{"compound": "gaseous Nb(OMe)", "system": "name: methoxoniobium", "method": "ωB97M-V//ωB97X-D3(BJ)", "Nb 5s share of the orbital emptied by vertical ionization [%]": 46, "Nb 4d share of the orbital emptied by vertical ionization [%]": 39, "O 2p share of the orbital emptied by vertical ionization [%]": 4, "share of the orbital emptied by vertical ionization that lies outside the free atoms' occupied shells [%]": 9, "root-mean-square radius of the orbital emptied by vertical ionization [Å]": 1.8}